DFT results

Formula  Theory  Remark  Result  measured
Pm-3m PrCd(100) on Fm-3m KF(100)  r2SCAN+rVV10 with HSE06 band edges  this method failed a lab check: a barrier's change between two metals on one substrate; 4f levels left out  Schottky barrier height for electrons 0.438 eV; Schottky barrier height for holes 7.96 eV  -
tetragonal Sr3Ti2O7(001) with a rutile RuO2(110) overlayer  r2SCAN+rVV10 with HSE06 band edges  this method failed a lab check: a barrier's change between two metals on one substrate  Schottky barrier height for electrons 2.12 eV; Schottky barrier height for holes 1.33 eV  -
tetragonal ScPO4(100)/cubic Si(111) interface  r2SCAN+rVV10  -  minimum atom–atom distance between film and substrate 1.83 angstrom  -
Im-3m Na(110) on Pnnm Ti2Se(100), fit 2  r2SCAN+rVV10  -  work of separation (WoS) 1.03 J/m²; minimum atom–atom distance between film and substrate 2.89 angstrom; contact potential difference V_CPD -0.933 eV  -
bilayer with WSe2 on top of ZrNI  r2SCAN+rVV10 with HSE06 band edges  -  conduction-band offset (WSe2 minus ZrNI) 0.702 eV  -
P63/mmc V2AlC(0001) on Pnnm PtO2(100)  r2SCAN+rVV10  this method failed a lab check: work of separation  work of separation (WoS) 5.90 J/m²  -
orthorhombic Y3GaO6(110) with a 1T-PdTe2(0001) overlayer  r2SCAN+rVV10 with HSE06 band edges  this method failed a lab check: a barrier's change between two metals on one substrate  Schottky barrier height for electrons 3.53 eV; Schottky barrier height for holes 1.91 eV  -
Pm-3m CoAl(110) on P63/mmc Tm(0001)  r2SCAN+rVV10  -  work of separation (WoS) 3.56 J/m²; minimum atom–atom distance between film and substrate 2.59 angstrom; contact potential difference V_CPD 1.58 eV  -
Ni(001)/baddeleyite-type HfO2(111)  r2SCAN+rVV10 with HSE06 band edges  -  Schottky barrier height for electrons 1.98 eV  Ni on HfO2: Schottky barrier for electrons = 3.4 eV (ALD film on (100) Si, internal photoemission)
cubic SrO(100)/orthorhombic ZrGeTe4(010) interface  r2SCAN+rVV10  -  work of separation (WoS) 0.269 J/m²; minimum atom–atom distance between film and substrate 2.33 angstrom; interfacial dipole shift -1.24 eV  -
orthorhombic CoAsS(010)/cubic SrTiO3(100) interface  r2SCAN+rVV10  -  work of separation (WoS) 0.809 J/m²; minimum atom–atom distance between film and substrate 2.63 angstrom; interfacial dipole shift -0.495 eV  -
tetragonal BaAl2Te4(100)/tetragonal CuInSe2(101) heterojunction  r2SCAN+rVV10 with HSE06 band edges  -  valence-band offset (BaAl2Te4 minus CuInSe2) -0.591 eV; conduction-band offset (BaAl2Te4 minus CuInSe2) 0.679 eV  -
zircon-type CaCrO4(100)/tetragonal CuGaS2(101) heterojunction  r2SCAN+rVV10 with HSE06 band edges  -  valence-band offset (CaCrO4 minus CuGaS2) -2.79 eV; conduction-band offset (CaCrO4 minus CuGaS2) -1.42 eV  -
Im-3m Mo(100) on Fm-3m CsH(100)  r2SCAN+rVV10 with HSE06 band edges  this method failed a lab check: a barrier's change between two metals on one substrate  Schottky barrier height for electrons 0.185 eV; Schottky barrier height for holes 3.04 eV  -
In0.5Al0.5As–Hg0.1875Cd0.8125S heterointerface, (110) orientation, at the in-plane lattice constant of Hg0.3125Cd0.6875S  HSE06 with spin–orbit coupling  this method failed a lab check: barrier for electrons  conduction-band offset (Hg0.1875Cd0.8125S minus In0.5Al0.5As) -0.652 eV  -
In0.1875Al0.125Ga0.6875As0.875Sb0.125–GaAs heterointerface, (001) orientation, at the in-plane lattice constant of GaAs  HSE06 with spin–orbit coupling  -  conduction-band offset (GaAs minus In0.1875Al0.125Ga0.6875As0.875Sb0.125) 0.0637 eV; valence-band offset (In0.1875Al0.125Ga0.6875As0.875Sb0.125 minus GaAs) 0.241 eV; calculated Eg(In0.1875Al0.125Ga0.6875As0.875Sb0.125) 1.00 eV; calculated Eg(GaAs) 1.30 eV  -
hexagonal Co(0001)/cubic SrZrO3(100) interface  r2SCAN+rVV10  this method failed a lab check: work of separation  work of separation (WoS) 1.37 J/m²  -
cubic AgSbF6(110) with a cubic FeCo(110) overlayer  r2SCAN+rVV10 with HSE06 band edges  this method failed a lab check: a barrier's change between two metals on one substrate  Schottky barrier height for electrons 0.859 eV; Schottky barrier height for holes 2.48 eV  -
CuAu(101)/KBr(001)  r2SCAN+rVV10 with HSE06 band edges  -  Schottky barrier height for electrons 2.47 eV  -
P213 PdGa(100) on Fm-3m Cu(100)  r2SCAN+rVV10  -  work of separation (WoS) 2.96 J/m²; minimum atom–atom distance between film and substrate 2.41 angstrom; contact potential difference V_CPD 0.104 eV  -
Fm-3m Al(111) on Fddd RuGa2(111), fit 3  r2SCAN+rVV10  -  minimum atom–atom distance between film and substrate 2.53 angstrom; interfacial dipole shift -0.431 eV  -
ε-GaSe(0001)/orthorhombic GeSe(100) heterojunction  r2SCAN+rVV10 with HSE06 band edges  -  valence-band offset (GaSe minus GeSe) -0.568 eV; conduction-band offset (GaSe minus GeSe) -0.120 eV  -
Pbca HfO2(011) on R-3 CaPtF6(01-12)  r2SCAN+rVV10 with HSE06 band edges  -  valence-band offset (HfO2 minus CaPtF6) 0.825 eV; conduction-band offset (HfO2 minus CaPtF6) 2.19 eV  -
cubic AuZn(111)/rhombohedral TlSbTe2(0001) interface  r2SCAN+rVV10  -  minimum atom–atom distance between film and substrate 2.75 angstrom; interfacial dipole shift 0.953 eV  -
fcc Cu(110)/rhombohedral ZnSnF6(01-12) interface, coincidence cell 2  r2SCAN+rVV10  -  minimum atom–atom distance between film and substrate 2.00 angstrom; interfacial dipole shift -1.25 eV  -
GaSb–In0.5625Ga0.4375As0.875Sb0.125 heterointerface, (001) orientation, at the in-plane lattice constant of GaSb  HSE06 with spin–orbit coupling  -  conduction-band offset (In0.5625Ga0.4375As0.875Sb0.125 minus GaSb) -0.797 eV; valence-band offset (GaSb minus In0.5625Ga0.4375As0.875Sb0.125) 0.317 eV; calculated Eg(GaSb) 0.589 eV; calculated Eg(In0.5625Ga0.4375As0.875Sb0.125) 0.110 eV  -
trigonal MgAl2C2(10-11)/orthorhombic Sr2Ge(001) heterojunction  r2SCAN+rVV10 with HSE06 band edges  -  valence-band offset (MgAl2C2 minus Sr2Ge) -0.541 eV; conduction-band offset (MgAl2C2 minus Sr2Ge) 1.20 eV  -
cubic Si(100)/tetragonal MnO2(100) interface  r2SCAN+rVV10  -  work of separation (WoS) 3.30 J/m²; minimum atom–atom distance between film and substrate 1.64 angstrom; interfacial dipole shift -1.83 eV  -
rhombohedral Al2O3(01-12)/orthorhombic GeSe(100) heterojunction  r2SCAN+rVV10 with HSE06 band edges  -  valence-band offset (Al2O3 minus GeSe) -3.41 eV; conduction-band offset (Al2O3 minus GeSe) 3.46 eV  -
orthorhombic AlGaN2(010) [wurtzite (10-10)]/orthorhombic InS(101) interface  r2SCAN+rVV10  -  work of separation (WoS) 1.46 J/m²; minimum atom–atom distance between film and substrate 2.23 angstrom; interfacial dipole shift -0.0164 eV  -
CuZn(110)/PbWO4(101)  r2SCAN+rVV10 with HSE06 band edges  -  Schottky barrier height for electrons 2.04 eV  -
β-Zr2N2S(0001)/rhombohedral KTbS2(0001) heterojunction  r2SCAN+rVV10 with HSE06 band edges  4f levels left out  valence-band offset (Zr2N2S minus KTbS2) -1.21 eV; conduction-band offset (Zr2N2S minus KTbS2) -2.92 eV  -